Compound & Space group & Case & Theory & EA [eV] \\
\hline
orthorhombic Y$_{2}$HfO$_{5}$ & Cmcm & (0 0 1) facet, 10.9 Å slab & HSE06@PBE & 1.09 \\